Computed values

Crystal & Symmetry & Case & Method & Result & measured \\
\hline
orthorhombic Lu3Bi5O12 & P212121 & - & r2SCAN+U & net magnetic moment 0.0 μB per atom & - \\
cubic NaTi4S8 & F-43m & - & r2SCAN & density 2.92 g/cm³; cohesive energy 4.81 eV/atom; states at Fermi level 0.439 per eV per atom & - \\
trigonal Ba2(BO3)I & P-3m1 & - & an estimate of Ce³⁺'s light (r2SCAN+U ΔSCF and a learned potential's force constants, scaled to measurement) & estimated energy of Ce³⁺'s 5d-4f emission 3.06 eV & - \\
tetragonal KLi2VS4 & I-42m & - & r2SCAN & bulk modulus 29 GPa & - \\
NbRe2C2 & R-3m & - & r2SCAN & formation energy -0.1 eV per atom & - \\
monoclinic sodium hafnate (Na2HfO3) & C2/m & - & DD-r2SCANH with spin-orbit coupling & excess of the least direct gap over the band gap by DD-r2SCANH 0.00 eV & - \\
orthorhombic KNaCu2TeS & Pmmn & Ni_Cu center & the study of a defect (r2SCAN, along one configuration coordinate) & width of the defect's emission band at half its height, at 300 K 0.31 eV; defect's Huang-Rhys factor 15.2 & - \\
Ruddlesden-Popper K3Mn2F7 & - & - & r2SCAN+rVV10 & net magnetic moment 0.0 μB per atom & - \\
Ta4V2Re4O29 & C2 & - & r2SCAN+rVV10 & volume 13 Å³ per atom & - \\
tetragonal Hf2FeH2 & I4/mmm & - & r2SCAN & volume 11 Å³ per atom & - \\
NaTaB3 & R-3m & - & r2SCAN+rVV10 & formation energy -0.5 eV per atom & - \\
cubic Mg3HgTe4 & P-43m & - & the study of doping limits (r2SCAN+rVV10, against HSE06's band edges) & n-type doping limit below the conduction-band bottom 0.03 eV; p-type doping limit above the valence-band top 0.36 eV & - \\
CoSn & P6/mmm & - & r2SCAN & formation energy 0.1 eV per atom & formation enthalpy = -0.152 eV/atom (298 K) \\
triclinic tungsten(VI) oxide & P-1 & - & HSE06 & calculated band gap 3.0 eV & band gap = 2.6 eV (δ (triclinic), before transition to ε phase near -40 C) \\
Ag7ZnGa7RhTe4S12 & P1 & - & r2SCAN & density 5.24 g/cm³; energy above competing phases 99 meV/atom; cohesive energy 3.36 eV/atom & - \\
AuAl & Pnma & (110) surface & LDA & work function 4.6 eV & - \\